First-principles data

With TASK, we obtain for interstitial O near the interface of monoclinic HfO2(001) on amorphous SiO2 (5.1 Å into the monoclinic HfO2 from interface 2, bonded to 3 Hf + 1 O at charge +2, bonded to 3 Hf at charge -2) (remark: one site in one model; the defect moves or rebonds away from this site; not converged with the cell's size; the same calculation in HSE06 missed its lab check) an ε(+2/0) − E$_{VBM}$ (monoclinic HfO$_2$) of 0.31 eV.
Calculations on the V$_{\mathrm{O}}$-Zn$_{\mathrm{Ga}}$ associate in β-gallia (space group C2/m, No. 12) (charge 0, spin 1/2, on the O site with 3 Ga at a mean 1.91 Å and the Ga site with 6 O at a mean 2.00 Å, about C1 symmetry, nucleus: Zn with 5 O at 1.96 to 2.16 Å, part of the defect, 3.38 Å from the atom with the most spin) with r²SCAN on HSE06 geometries (remark: this charge is never the stable one; the isotropic part lacks core polarization) yield an a$_{iso}$(⁶⁷Zn) of 9.16 MHz and a Zn-67 anisotropic HFCC A$_{dip}$ (A∥ = A$_{iso}$ + 2A_dip) of 2.18 MHz.
With DFT (r2SCAN), we obtain for the Mg$_{\mathrm{B}}$-C$_{\mathrm{B}}$ associate in boron nitride (space group F$\bar{4}$3m, No. 216) (most stable geometry for each charge state) (remark: not checked against measurements) a lowest eigenvalue of the elastic dipole tensor in charge state 0 (positive for lattice expansion) of 19.2 eV, an intermediate eigenvalue of the elastic dipole tensor in charge state 0 (positive for lattice expansion) of 20.5 eV and a highest principal component of the elastic dipole tensor, P$_{max}$ (charge state 0, positive for expansion of the host) of 23.8 eV.
Calculations on an O atom (in C4FeO4; bonded to C; one of 4 alike) of the adsorbed product of the step Fe(CO)5 → Fe(CO)4* + CO on β-Si$_3$N$_4$(0001) termination carrying 6.0 NH$_2$ + 6.0 NH per nm² (coverage 0.67 × 10¹⁴ cm⁻²) with HSE06 ΔSCF on r²SCAN+rVV10 geometries (remark: not checked against measurements; the product may have lower forms; less sure, as electrons probably drifted into a level that the hole pulls down) yield a ΔBE O 1s vs. gaseous Fe(CO)$_5$ reference averaged over 5 O atoms bonded to C of -2.92 eV.